First-principles data

PBEsol with the coupling to phonons predicts that orthorhombic LuSn2 (space group Cmcm) has an electronic heat capacity coefficient γel of 4.35 mJ/(mol K²).
PBEsol with the coupling to phonons predicts that orthorhombic TiMo (space group Imma) has an electronic heat capacity coefficient γel of 9.16 mJ/(mol K²).